First-principles data

At the DFT-HSE06 level, tetragonal TaNi6Sn (space group P4/mmm) shows a density of states within about 0.2 eV of the Fermi level of 0.411 states/eV per atom. At the WC level, tetragonal LiO (space group P42/mmc) shows a density of states within about 0.2 eV of the Fermi level of 0.420 states/eV per atom.